compound; theory; remark; result
YPt3 on InGaAs2(001); r2SCAN with HSE06 band edges; this method failed its lab check; "φBn -0.07 eV; φBp 0.58 eV"
trivanadium silicide in contact with beryllium telluride (001); r2SCAN with HSE06 band edges; "this method failed a lab check: a barrier's change between two contacts on one III–V crystal; this method failed a lab check: a barrier's change between two nitrides or other such compounds on Si or Ge"; "φBn 1.74 eV; φBp 0.67 eV"
Ag on H-terminated diamond(001); r2SCAN with HSE06 band edges; this method failed its lab check; "φBn 4.78 eV; φBp 0.52 eV"
cubic PtAl(100)/orthorhombic germanium monosulfide (001); r2SCAN+rVV10 with HSE06 band edges; this method failed a lab check: a barrier's change between two metals on one substrate; "φBn 1.34 eV; φBp 0.35 eV"
indium triphosphide in contact with diamond(001); r2SCAN with HSE06 band edges; this method failed its lab check; "φBn 3.79 eV; φBp 1.51 eV"
tetragonal Zr3Te(110)/hexagonal BaAgP(11-20); r2SCAN+rVV10 with HSE06 band edges; this method failed a lab check: a barrier's change between two metals on one substrate; "φBn 0.20 eV; φBp 0.53 eV"
Be2Fe in contact with zinc oxide (0001); r2SCAN with HSE06 band edges; this method failed its lab check; "φBn -0.91 eV; φBp 3.41 eV"
tungsten(110) contact to ML WSSe (S side down); r2SCAN+rVV10 with HSE06 band edges; this method failed a lab check: a barrier's change between two contacts, against spectra; "φBn 0.655 eV; φBp 1.275 eV"
monoclinic Pd5B2(100)/rhombohedral ferric oxide (01-12); r2SCAN+rVV10 with HSE06 band edges; this method failed a lab check: a barrier's change between two metals on one substrate; "φBn 1.10 eV; φBp 2.34 eV"
cubic ZrMo2(100)/orthorhombic barium titanate (010); r2SCAN+rVV10 with HSE06 band edges; this method failed a lab check: a barrier's change between two metals on one substrate; "φBn 0.14 eV; φBp 3.38 eV"
ScNiGa2 in contact with 4H-SiC(0001); r2SCAN with HSE06 band edges; this method failed its lab check; "φBn 1.04 eV; φBp 2.10 eV"
a-Si0.8Tm0.2O1.9/silicon gate stack; r2SCAN with hybrid band edges; "a learned potential made the glass; this method failed its lab check; 4f levels left out"; "conduction-band offset ΔEc (Si0.8Tm0.2O1.9 relative to Si) 2.636 eV; valence-band offset ΔEv (barrier for holes) 4.652 eV"
a-Tm2O3/ML molybdenum diselenide gate stack; r2SCAN with hybrid band edges; "a learned potential made the glass; this method failed its lab check; 4f levels left out"; "conduction-band offset ΔEc (Tm2O3 relative to MoSe2) 2.892 eV; valence-band offset ΔEv (barrier for holes) 0.966 eV"
gold(111) contact to ML platinum diselenide; r2SCAN+rVV10 with HSE06 band edges; this method failed a lab check: a barrier's change between two contacts, against spectra; "φBn 0.78 eV; φBp 0.961 eV"
cubic Mo3Ga(110)/orthorhombic barium titanate (010); r2SCAN+rVV10 with HSE06 band edges; this method failed a lab check: a barrier's change between two metals on one substrate; "φBn 0.11 eV; φBp 3.40 eV"
RuAl(110) on MgCO3(10−14) (calcite structure); r2SCAN+rVV10 with HSE06 band edges; -; φBn 2.66 eV